DFT results

Task: estimate the v2-sregTM result for RuNiAl2 (space group P4/mmm) (+1% biaxial strain in the (100) plane).
Answer: average DOS within approximately ±0.2 eV of the Fermi level 0.225 states/eV per atom and average v_F 6.275 10⁵ m/s

Q: What does DFT-r2SCAN give for Ca2MgRhO6 (space group R-3) (-3.6% biaxial strain in the (0001) plane, other dimensions held) (remark: not the ground state)?
A: The average DOS within approximately ±0.2 eV of the Fermi level is 0.105 states/eV per atom, the spin polarization near the Fermi level is 36.57 %, the largest atomic spin magnetic moment is 1.464 μB and the mean in-plane stress σ_∥ (positive = tensile) is -16.11 GPa.